DFT results

Formula  Space group  Case  Method  Remark  Result
molybdenum ditelluride  P21/m  free-standing 2D crystal, 1 layer thick  DFT (LDA)  -  cleavage energy 0.2 J/m²
Ba2Ni5Ge4  C2/m  (100) surface, 10.8 Å film  DFT-PBEsol  doubtful  density of states within about 0.2 eV of the Fermi level 0.531 states/eV per atom